Calculated properties

transition-state theory with Eckart tunneling on ωB97M-V//ωB97X-D3(BJ) gives the gas-phase reaction Hf(MeCp)2(CH3)2 + cyclo[NHSiH2NHSiH2] → Hf(NHSiH2NHSiH2(cyclo[C(CH3)CHCHCHCH]))(MeCp)(CH3)2 (second reactant: a molecular model of a silazane ring of two Si; surface modeled: silicon nitride) (remark: not checked against measurements; a structure keeps a stray imaginary mode; a lower saddle may exist) a decadic logarithm of the fraction of reactive collisions in the infinite-pressure limit at 100 °C of -25.1, a decadic logarithm of the fraction of reactive collisions in the infinite-pressure limit at 200 °C of -21.3, a decadic logarithm of the fraction of reactive collisions in the infinite-pressure limit at 300 °C of -18.8 and a decadic logarithm of the fraction of reactive collisions in the infinite-pressure limit at 400 °C of -17.0. harmonic transition-state theory on optB88-vdW//rev-vdW-DF2 gives Al(C2H5)3* → Al(C2H5)2* + C2H5* on the Al/Rh-terminated RhAl(110) surface with 15.8 preadsorbed Al atoms/nm² (supercell area of 1.01 nm²) (remark: the same calculation in rev-vdW-DF2 missed its lab check on clean surfaces' barriers; the surface itself rearranges; may be too fast, as any rise to the separated fragments isn't counted) a log10 of the forward rate coefficient in s⁻¹ at 200 °C of 12.8, a log10 of the forward rate coefficient in s⁻¹ at 300 °C of 12.8, a log10 of the forward rate coefficient in s⁻¹ at 400 °C of 12.8 and a log10 γ at 300 °C, γ = reaction probability per gas-surface collision of 0.0. ωB97M-V//r²SCAN+rVV10 predicts that phenol adsorbed on Si(111), with one H on each top Si atom (coverage 0.87 per nm², intact) (remark: not checked against measurements) has an adsorption energy E_ads (negative = exothermic) of -0.46 eV. HSE06-D3(BJ)//r²SCAN+rVV10 gives the etch step (*O)3SiF + HCl(g) → (*O)2SiClF + *OH (HCl breaking the Si-O back bond) on α-quartz SiO2(10-10) surface with 7.6 vicinal Si-OH groups per nm² (cell area 1.31 nm²) a calculated initial thin-slab band gap including surface states of 7.42 eV, an energy of the highest occupied state of the initial slab, referenced to vacuum of -9.28 eV, an E_LUMO (slab, before reaction, vs. vacuum) of -1.86 eV, a calculated thin-slab energy gap at the reaction saddle point, taking surface states into account of 6.60 eV and a calculated thin-slab energy gap with the products still on the surface, taking surface states into account of 7.26 eV. r²SCAN gives an O atom (bonded to 1 In and 2 Zn; 3.69 Å from the defect) at an O vacancy (charge +2; the missing O was bonded to 4 Zn; nearest metals Zn at 2.4 Å, Zn at 2.8 Å, Zn at 3.0 Å, Zn at 3.1 Å and Ga at 3.6 Å) in amorphous indium gallium zinc oxide with an atomic ratio of In:Ga:Zn = 1:3:6 (remark: not checked against measurements; a learned potential made the glass; includes a lasting rearrangement of the glass; without the cell's charged background, about 0.2 eV higher per unit of positive charge; with the core hole its sign may differ) an initial-state oxygen 1s core-electron binding energy minus its mean value in the film without defects of -0.14 eV and an initial-state oxygen 1s core-electron binding energy minus that of the same atom without the defect of 0.23 eV. PBEsol on r²SCAN+rVV10 geometries predicts that a substrate-free Hf0.5Zr0.5O2 film with a thickness of 6 cation layers, cut parallel to the (010) plane of the polar Pca21 crystal (spontaneous polarization along c, Hf and Zr on alternating atomic planes, substitutional NH on O sites at 1 per 27 Å² of each surface) (remark: not checked against measurements; the bare film is only metastable) has an E_sub per O replaced by NH (referenced to the clean slab, NH3 consumed, H2O formed, negative if favored) of 1.237 eV. harmonic transition-state theory on RPBE//rev-vdW-DF2 gives SiHCl3* dissociation to SiHCl2* and Cl* on NiSi(010) with mixed Ni/Si termination (indexed with b < a < c) a log10 of the site-normalized backward rate constant in s⁻¹ at unit coverages, 300 °C of 5.8 and a log10 γ at 300 °C, γ = reaction probability per gas-surface collision of -8.0. HSE06 ΔSCF on r²SCAN geometries gives La on Ca's site next to interstitial F in CaF2 in Fm-3m (charge 0, atom: Ca with 9 F at 2.34 to 2.67 Å, 2.7 Å from the defect) (remark: such values missed their lab check, which had only other elements) a Ca 2p core-electron binding energy shift (ΔCEBE) relative to the pristine lattice of 0.15 eV. PBEsol ΔSCF on r²SCAN+rVV10 geometries gives a surface Hf atom (bonded to 6 O, and to F of the adsorbate; 1.8 Å below the adsorbate-free surface's top heavy atom) beside intact adsorbed SF4 on hydroxylated m-HfO2(-111) slab with 2.3 singly coordinated and 2.3 bridge-bonded OH groups per nm² of surface (surface coverage 0.76 nm⁻²) (remark: its lab check passed, but had no case like this; partly dissociated, with a bond stretched by over 18%; its calibration, in a metal, may not carry over; at best metastable, as a reacted form is lower; less sure for a transition metal in a compound) a Hf 4f7/2 core ionization energy (relative to the vacuum level of the surface with no adsorbate, calibrated using one experimental peak) of 21.14 eV. rev-vdW-DF2 predicts that a cluster of 5 Ru atoms on a MoTe2 monolayer (non-reacted adsorption configuration) (remark: the same calculation in r2SCAN+rVV10 missed its lab check; rests on an intact structure that is metastable against reacting with the surface; the flat form isn't level) has an E(heaped or upright) − E(flat-lying) of -0.91 eV. GGA-PBEsol predicts that NaCl-type AlN with 8.33% Mg and 4.17% V substitution on the cation sublattice (0 GPa, Al42Mg4V2N48 quasirandom supercell, single configuration) (remark: not checked against measurements) has an a lattice parameter of 4.073 angstrom. TASK on r²SCAN geometries predicts that InAlP2 (P-4m2) doped with cadmium to 3.4×10²⁰ cm⁻³ (3.12% of the aluminum sites) (ordered-alloy model without spin-orbit coupling, periodic arrangement of neutral dopant atoms, undoped bulk r2SCAN cell dimensions) (remark: the same calculation in HSE06 missed its lab check; the band edge that is followed isn't the host's outermost in this method) has a calculated bandgap shift upon doping, measured between the host-like band edges of -0.039 eV.